| Compound | Symmetry | Case | Method | Remark | Result |
|---|---|---|---|---|---|
| ReRh2 | Cmcm, #63 | - | WC | - | N(E) within ~0.2 eV of EF 0.640 states/eV per atom |
| Zr2As | P-62m, #189 | on the lattice of Ti2As | optB88-vdW | doubtful: the average over energy may be far from the value at the Fermi level itself, and can even change the other way | N(E) within ~0.2 eV of EF 0.678 states/eV per atom |
| MoNiAl | Imma, #74 | - | PBEsol | - | N(E) within ~0.2 eV of EF 0.570 states/eV per atom; polycrystalline shear modulus in the Voigt-Reuss-Hill approximation 128.4 GPa; VRH Young's modulus 322.2 GPa; Drude plasma energy ħω_p averaged over directions 3.403 eV; mean ρ0 × λ over crystal directions 14.74 10⁻¹⁶ Ω m²; Voigt-Reuss-Hill Poisson ratio ν_VRH 0.255 |
| RhPt5 | Cmmm, #65 | - | HSE06 | - | N(E) within ~0.2 eV of EF 1.315 states/eV per atom; polycrystalline shear modulus in the Voigt-Reuss-Hill approximation 20.55 GPa; VRH Young's modulus 60.15 GPa; Voigt-Reuss-Hill Poisson ratio ν_VRH 0.464; longitudinal sound velocity vl (polycrystalline) 3.898 km s⁻¹; aggregate shear-wave velocity VS 1.012 km s⁻¹ |
| LaAg3Al | Cm, #8 | - | PBEsol | - | N(E) within ~0.2 eV of EF 0.501 states/eV per atom; polycrystalline shear modulus in the Voigt-Reuss-Hill approximation 14.52 GPa; VRH Young's modulus 40.94 GPa; Drude plasma energy ħω_p averaged over directions 4.172 eV; mean ρ0 × λ over crystal directions 15.88 10⁻¹⁶ Ω m²; Voigt-Reuss-Hill Poisson ratio ν_VRH 0.409 |
| YIrGa5 | P4/mmm, #123 | - | LDA | - | N(E) within ~0.2 eV of EF 0.272 states/eV per atom |
| NiAuBi3 | P2_1/m, #11 | - | HISS | - | N(E) within ~0.2 eV of EF 0.349 states/eV per atom |
| BaSrZnSi | R3m, #160 | on the lattice of BaSrZnAl | HSE06 | - | N(E) within ~0.2 eV of EF 0.334 states/eV per atom; ⟨vF⟩ 2.314 10⁵ m/s |
| IrPdCuGa | F-43m | -2% biaxial strain in the (001) plane | HSE06 | - | N(E) within ~0.2 eV of EF 0.229 states/eV per atom; ⟨vF⟩ 8.347 10⁵ m/s; total energy per atom referenced to zero strain 7.060 meV atom⁻¹; average in-plane stress (tensile positive) -4.004 GPa |
| Mn2FeIn | F-43m, #216 | - | r2SCAN | not the ground state | N(E) within ~0.2 eV of EF 1.000 states/eV per atom; ⟨vF⟩ 3.018 10⁵ m/s; spin polarization ratio near the Fermi energy -67.25 %; maximum site-projected spin moment 3.868 μ_B |
| TaNb3Mo4 | Pmmm, #47 | +0.8% uniaxial strain along [010] | r²SCAN+SOC | - | N(E) within ~0.2 eV of EF 0.589 states/eV per atom; total energy per atom referenced to zero strain 0.644 meV atom⁻¹; σ (uniaxial, tension positive) 1.471 GPa |
| VPtGa2 | P4/mmm | - | LDA | - | N(E) within ~0.2 eV of EF 0.638 states/eV per atom; ⟨vF⟩ 3.515 10⁵ m/s |
| Ti2IrSi5 | C222, #21 | on the lattice of Ti2IrAl5 | WC | - | N(E) within ~0.2 eV of EF 0.567 states/eV per atom |
| Ta2Nb7 | C2/m | +2% biaxial strain in the (100) plane | optB88-vdW | - | N(E) within ~0.2 eV of EF 1.446 states/eV per atom |
| CuIn2 | Fm-3m, #225 | - | TM | - | N(E) within ~0.2 eV of EF 0.325 states/eV per atom; ⟨vF⟩ 12.64 10⁵ m/s |
| Sc3Ni2Zn | P4/mmm, #123 | - | AM05 | - | N(E) within ~0.2 eV of EF 0.668 states/eV per atom |